First-principles data

Calculations on B2PAs (space group P-4m2) (+3% shear, axes [100] and [001]) with r2SCAN yield a mean distance to the nearest neighbour of 1.986 Å, a shortest distance from As to its first shell of neighbours of 2.034 Å and a longest distance from As to its first shell of neighbours of 2.072 Å.